{"formula": "Np₂RbSbS₈", "sg": "No. 8", "xc": "r2SCAN+rVV10", "nearest neighbours (S–S) [Å]": 2.06, "nearest neighbours (Sb–S) [Å]": 2.45, "nearest neighbours (Np–S) [Å]": 2.71, "nearest neighbours (Rb–S) [Å]": 3.22}
{"formula": "ordered RbYTe₀.₅Se₁.₅", "sg": "No. 156", "xc": "r2SCAN+rVV10", "nearest neighbours (Y–Se) [Å]": 2.89, "nearest neighbours (Y–Te) [Å]": 3.06, "nearest neighbours (Rb–Se) [Å]": 3.42}
{"formula": "Cu₂FrICl₂", "sg": "No. 11", "xc": "r2SCAN+rVV10", "nearest neighbours (Cu–Cl) [Å]": 2.33, "nearest neighbours (Cu–I) [Å]": 2.65, "nearest neighbours (Fr–Cl) [Å]": 3.53}
{"formula": "ZnAuIr", "sg": "No. 129", "xc": "r2SCAN", "nearest neighbours (Ir–Ir) [Å]": 2.67, "nearest neighbours (Ir–Zn) [Å]": 2.68, "nearest neighbours (Au–Au) [Å]": 2.77}
{"formula": "NiCaBaF₇", "sg": "No. 14", "xc": "r2SCAN+U", "nearest neighbours (Ni–F) [Å]": 1.78, "nearest neighbours (Ca–F) [Å]": 2.19, "nearest neighbours (Ba–F) [Å]": 2.57}
{"formula": "Ca3Pd4Zn2", "sg": "C2/m", "xc": "r2SCAN", "nearest neighbours (Pd–Zn) [Å]": 2.54, "nearest neighbours (Ca–Pd) [Å]": 2.90}
{"formula": "Sc₅NS₄", "sg": "No. 139", "xc": "r2SCAN", "nearest neighbours (Sc–N) [Å]": 2.11, "nearest neighbours (Sc–S) [Å]": 2.54}
{"formula": "FeCoPt3", "sg": "P21/m", "xc": "r2SCAN", "nearest neighbours (Co–Pt) [Å]": 2.59, "nearest neighbours (Fe–Pt) [Å]": 2.66}
{"formula": "Co₂Mn₃FeP₆O₂₄", "sg": "No. 1", "xc": "r2SCAN+U", "nearest neighbours (P–O) [Å]": 1.49, "nearest neighbours (Mn–O) [Å]": 1.83, "nearest neighbours (Fe–O) [Å]": 1.92, "nearest neighbours (Co–O) [Å]": 2.05}
{"formula": "Sn₂In₂Te₅", "sg": "No. 12", "xc": "r2SCAN+rVV10", "nearest neighbours (In–Te) [Å]": 2.74, "nearest neighbours (Sn–Te) [Å]": 2.99}
{"formula": "ReCrLaO₆", "sg": "No. 163", "xc": "r2SCAN+U", "nearest neighbours (Re–O) [Å]": 1.92, "nearest neighbours (Cr–O) [Å]": 1.97, "nearest neighbours (La–O) [Å]": 2.45}
{"formula": "Rb₅OIBr₂", "sg": "No. 71", "xc": "r2SCAN+rVV10", "nearest neighbours (Rb–O) [Å]": 2.68, "nearest neighbours (Rb–Br) [Å]": 3.38, "nearest neighbours (Rb–I) [Å]": 3.92}
{"formula": "KVO(PO4)", "sg": "P212121", "xc": "r2SCAN+U", "nearest neighbours (P–O) [Å]": 1.52, "nearest neighbours (V–O) [Å]": 1.59, "nearest neighbours (K–O) [Å]": 2.69}
{"formula": "Nb3In", "sg": "P4/mmm", "xc": "r2SCAN", "nearest neighbours (Nb–Nb) [Å]": 2.84, "nearest neighbours (Nb–In) [Å]": 2.98}
{"formula": "Nb₂CoCaN₄", "sg": "No. 63", "xc": "r2SCAN", "nearest neighbours (Co–N) [Å]": 1.90, "nearest neighbours (Nb–N) [Å]": 2.03, "nearest neighbours (Ca–N) [Å]": 2.36}
{"formula": "IrSrCl₆", "sg": "No. 12", "xc": "r2SCAN+rVV10", "nearest neighbours (Ir–Cl) [Å]": 2.28, "nearest neighbours (Sr–Cl) [Å]": 3.07}
{"formula": "Tl₂Cs₃I₃Br₂", "sg": "No. 139", "xc": "r2SCAN+rVV10", "nearest neighbours (Tl–Br) [Å]": 3.12, "nearest neighbours (Tl–I) [Å]": 3.67, "nearest neighbours (Cs–I) [Å]": 3.74}
{"formula": "ReNiF₆", "sg": "No. 2", "xc": "r2SCAN+U+rVV10", "nearest neighbours (Re–F) [Å]": 1.96, "nearest neighbours (Ni–F) [Å]": 2.04}
{"formula": "post-perovskite CoNaF₃", "xc": "r2SCAN+U", "nearest neighbours (Co–F) [Å]": 2.03, "nearest neighbours (Na–F) [Å]": 2.27}
{"formula": "AmLiS₂", "sg": "No. 166", "xc": "r2SCAN", "nearest neighbours (Li–S) [Å]": 2.77, "nearest neighbours (Am–S) [Å]": 2.78}
{"formula": "PdIrBa₂N", "sg": "No. 123", "xc": "r2SCAN+rVV10", "nearest neighbours (Ir–N) [Å]": 1.86, "nearest neighbours (Ba–N) [Å]": 2.86, "nearest neighbours (Ba–Pd) [Å]": 3.41}
{"formula": "Rh₂BaF₁₂", "sg": "No. 2", "xc": "r2SCAN+rVV10", "nearest neighbours (Rh–F) [Å]": 1.80, "nearest neighbours (Ba–F) [Å]": 2.74}
{"formula": "Al₂GaScS₆", "sg": "No. 15", "xc": "r2SCAN", "nearest neighbours (Al–S) [Å]": 2.24, "nearest neighbours (Ga–S) [Å]": 2.37, "nearest neighbours (Sc–S) [Å]": 2.55}
{"formula": "Ru₂CaCP", "sg": "No. 63", "xc": "r2SCAN", "nearest neighbours (Ru–C) [Å]": 1.84, "nearest neighbours (Ru–P) [Å]": 2.42, "nearest neighbours (Ca–C) [Å]": 2.64}
{"formula": "SnZn₄Au₃Sr₂", "sg": "No. 115", "xc": "r2SCAN", "nearest neighbours (Au–Zn) [Å]": 2.56, "nearest neighbours (Zn–Sn) [Å]": 2.71, "nearest neighbours (Sr–Zn) [Å]": 3.37}
{"formula": "ZnCu₂La₂", "sg": "No. 65", "xc": "r2SCAN", "nearest neighbours (Cu–Cu) [Å]": 2.47, "nearest neighbours (Cu–Zn) [Å]": 2.92, "nearest neighbours (La–Cu) [Å]": 3.04}
{"formula": "C₁₄H₃₂MgN₁₀O₁₆", "sg": "No. 2", "xc": "r2SCAN+rVV10", "nearest neighbours (Mg–O) [Å]": 2.05}
{"formula": "LaPd2Ge2", "sg": "P4/nmm", "xc": "r2SCAN", "nearest neighbours (Pd–Ge) [Å]": 2.50, "nearest neighbours (La–Ge) [Å]": 3.31}
{"formula": "La₂HCl₃", "sg": "No. 12", "xc": "r2SCAN+rVV10", "nearest neighbours (La–H) [Å]": 2.42, "nearest neighbours (La–Cl) [Å]": 2.88}
{"formula": "Ni₂Ca₃O₆", "sg": "No. 139", "xc": "r2SCAN+U", "nearest neighbours (Ni–O) [Å]": 1.88, "nearest neighbours (Ca–O) [Å]": 2.25}
{"formula": "PtRbF₆", "sg": "No. 2", "xc": "r2SCAN", "nearest neighbours (Pt–F) [Å]": 1.88, "nearest neighbours (Rb–F) [Å]": 2.89}
{"formula": "In7Ga2Bi2", "sg": "C2/m", "xc": "r2SCAN", "nearest neighbours (In–Ga) [Å]": 2.98, "nearest neighbours (Ga–Bi) [Å]": 3.12, "nearest neighbours (In–In) [Å]": 3.17}